[r2SCANh] rhombohedral ordered In0.5Al0.5P0.5Sb0.5 (#160), neutral Va_P (next to 3 Al and 1 In), supercell size: 32 atoms (remark: doubtful): net spin moment of the cell = 0.500 μB, largest spin moment on one atom = 0.180 μB
[r2SCAN+SOC] orthorhombic ordered RuCl2.5I0.5 (#38), neutral Va_Ru, supercell size: 32 atoms, reference: pure elements (remark: doubtful: it includes the strain energy of another functional's geometry): formation energy = 2.13 eV